Computed values

rhombohedral RbPbCl3 (R-3, rhombohedral) | DFT-HSE06 | calculated band gap 4.65 eV
HfFe2Al (Fm-3m), -1% uniaxial strain along [110] | DFT-r2SCAN | calculated band gap 0.00 eV
Pr2Zr2O5S2 (I4/mmm), +3% biaxial strain in the (001) plane | DFT-PBEsol | calculated band gap 0.00 eV
hexagonal Pd5AuIn3 (P6_3/mcm, hexagonal), under 2.5 GPa | DFT-PBEsol | calculated band gap 0.00 eV